1. a single Rh adatom on monolayer 1T-HfS2: rev-vdW-DF2 (remark: the same calculation in r2SCAN+rVV10 missed its lab check on barriers) activation energy for adatom hopping along the easiest direction 0.874 eV
2. one adsorbed C atom on the bare (110) surface of GaAs: PBEsol (remark: the same calculation in r2SCAN+rVV10 missed its lab check on barriers; the adatom is metastable, as it's lower once it enters or rearranges the surface; it may sink or react before it hops; assumes that the spin changes freely along the path) activation energy for adatom hopping along the easiest direction 1.082 eV, adatom migration barrier for hopping in the second most favourable direction 2.423 eV
3. one yttrium atom adsorbed on a graphene sheet: rev-vdW-DF2 (remark: the same calculation in r2SCAN+rVV10 missed its lab check on barriers; assumes that the spin changes freely along the path) activation energy for adatom hopping along the easiest direction 0.255 eV
4. Ti/Ag(111) (single adatom, 3% biaxial tensile strain): r²SCAN+rVV10 (remark: not checked against measurements) activation energy for adatom hopping along the easiest direction 0.027 eV
5. isolated W atom adsorbed on Ru(0001) covered by two pseudomorphic Ir overlayers: RPBE (remark: not checked against measurements; the added element's arrangement is assumed) activation energy for adatom hopping along the easiest direction 0.671 eV
6. one adsorbed Pt atom on the bare (110) surface of InAs: r²SCAN+rVV10 (remark: this method missed its lab check on barriers; the adatom is metastable, as it's lower once it enters or rearranges the surface; it may sink or react before it hops; probably depends on the cell's size) activation energy for adatom hopping along the easiest direction 0.395 eV
7. single Ni adatom on Mo(110) with both in-plane lattice constants reduced by 3%: PBEsol (remark: not checked against measurements) activation energy for adatom hopping along the easiest direction 0.441 eV
8. single Au adatom on Al(111) with both in-plane lattice constants reduced by 3%: r²SCAN+rVV10 (remark: not checked against measurements) activation energy for adatom hopping along the easiest direction 0.124 eV, adatom–surface atom exchange barrier, E_ex 0.574 eV